Calculated properties

At the PET-MAD-S 1.6+D3(BJ) (machine-learned potential) level, trigonal Ga3 S1 Se2 [P3m1] (2 GPa) shows a volume of 22.1 A^3/atom.